Within r2SCAN (CP2K, relaxed, arrangements: 2, cutoff ry: 1600, force limit: 0.025), Si hopping along Si⁰-Si³⁺-O at a Si(001)/SiO2 interface, model A (entry 1: Si-Si 2.39 Å, Si-O-Si 118°) at +3.2% strain is found to have an energy difference for the hop (final minus initial) of 1.57 eV.

the As hop along Si2+–O–Si4+ (Si(001)/SiO₂ interface, model B, crossing 21, θ(Si–O–Si) = 150°, ε = -1.2%) was studied in PET-MAD (a learned potential), where its energy difference for the hop (final minus initial) equals 0.430 eV.

Pb hopping along Si⁰-Ge(for Si³⁺)-O at a Si(001)/SiO2 interface, model A (entry 1: Si-Si 2.39 Å, Si-O-Si 118°) at +2.5% strain was studied in HSE06 (CP2K, on a learned potential's structure, auxiliary basis: admm-tz2p, spin orbit: False), where its energy difference for the hop (final minus initial) equals -1.00 eV.

Within r2SCAN (CP2K, relaxed, arrangements: 3), the O–Si⁴⁺–O hop of hydrogen around site 16 (∠Si–O–Si = 131° and 139°) in model D of a thick Si(001)–SiO₂ interface with a net charge of +1 is found to have an energy difference for the hop (final minus initial) of 0.450 eV.

P hopping along Si²⁺-O-Si⁴⁺ at a Si(001)/SiO2 interface, model B (across 29: Si-O-Si 160°) with charge +1 was studied in r2SCAN (VASP, relaxed, arrangements: 3, force limit: 0.02), where its energy difference for the hop (final minus initial) equals 0.190 eV.

the Si jump Si³⁺ → Ge → Si⁴⁺ with germanium in place of the bridging oxygen in Si(001)/SiO₂ interface model A (across no. 4, Si-O-Si bond angle of 131°) was studied in HSE06 (VASP, on a learned potential's structure, mesh: 2), where its energy difference for the hop (final minus initial) equals -1.44 eV.